Calculated properties

MACE-MPA-0+D3(BJ) (machine-learned potential) gives Li2KAs in Pmmn a formation enthalpy of -0.62 eV/atom.

PBEsol gives Zn2BeSeTeS in Cm a direction-averaged hole mass m_h (harmonic mean) of 0.306 m₀, an isotropic shear modulus μ (Hill approximation) of 33.08 GPa, an aggregate Young's modulus Y (VRH) of 85.11 GPa, a highest Gamma-point phonon wavenumber of the calculated cell of 527.7 cm^-1, a mixing enthalpy with respect to P3m1 BeZn2SeTe2 and P3m1 BeZn2SeS2 of 16.51 meV/atom and a VRH Poisson's ratio of 0.286.

PET-OMAD-S (machine-learned potential) predicts that Al4InP3Sb2 in R3m has a formation enthalpy of -0.27 eV/atom.

r2SCANh gives AlIn4P4As in Imm2 a calculated lowest direct bandgap of 1.721 eV.